compound; case; method; remark; relative Gibbs energy of the pre-reactive complex (25 °C, separated reactants as zero) [kJ mol⁻¹]; free energy of the Ge–F bond-forming transition state TS1 relative to the isolated reactants at 25 °C [kJ mol⁻¹]; free energy of intermediate 1 (adduct) at 25 °C with respect to the separated reactants [kJ mol⁻¹]; Gibbs free energy of TS2 (Ge–H bond cleavage) relative to the separated reactants at 25 °C [kJ mol⁻¹]; ΔG of the second intermediate vs. separated reactants (bond broken, new group bound to the center, 25 °C) [kJ mol⁻¹]; G_rel of the 3rd TS (2 H transfers, T = 25 °C, separated reactants as reference) [kJ mol⁻¹]
reaction in which aqueous F⁻ cleaves the Ge-H bond of Ge(OH)3-H; associative pathway, 3 additional explicit waters, etchant concentration 1 mol/L; PBE0-D3(BJ)/SMD//B3LYP-D4; this method missed its lab check; 15.1; 34.5; 30.7; 136.0; 125.0; 135.2